formula  symmetry  system  method  remark  net magnetic moment per unit area of a freestanding monolayer [μB per nm²]
HoOCl  R3̄m  orbitals: Cl Ho O  r²SCAN+rVV10  4f moments left out  0
HoOBr  R-3m  -  r²SCAN+rVV10  4f moments left out  0